clean Mo(100) surface after addition of 2.5 F/nm², recoil ejection of Mo from the surface, kick along the outward normal to the Mo atom, which has 9 Mo-Mo and 1 Mo-F bonds to the surface and lies 1.70 Å below the highest atom, 0.79 nm² cell at 0 K, one trajectory after a recoil of 7.291 eV / r2SCAN molecular dynamics / force pulling the Mo atom back toward the surface at 172.43 fs: 0.54 eV/Å / force pulling the Mo atom back toward the surface at 224.73 fs: 0.31 eV/Å